Simulation summary

Q: What does DFT-r2SCAN give for the Sr-Ag-In compound Sr2AgIn2 in #12?
A: The Drude plasma energy ħΩ_p is 2.63 eV, the vF,rms is 3.86 ×10⁵ m/s, the ρ0 × λ is 29.7 ×10⁻¹⁶ Ω m², the ωp,min is 1.84 eV, the maximum Drude plasma frequency is 3.45 eV and the resistivity × MFP along the best axis is 18.4 ×10⁻¹⁶ Ω m².

Task: estimate the DFT-r2SCAN result for the La-Co-Ni compound La8Co3Ni2 in #12.
Answer: Drude plasma energy ħΩ_p 2.23 eV, vF,rms 2.59 ×10⁵ m/s, ρ0 × λ 27.9 ×10⁻¹⁶ Ω m², ωp,min 2.08 eV, maximum Drude plasma frequency 2.35 eV and resistivity × MFP along the best axis 24.7 ×10⁻¹⁶ Ω m²